vdW-DF-C09 run on Ti12Sn3Pb (Imm2) (remark: doubtful: it includes the strain energy of another functional's geometry) finished: mixing enthalpy with respect to Cmcm Ti3Sn and Cmcm Ti3Pb = 0.638 meV atom⁻¹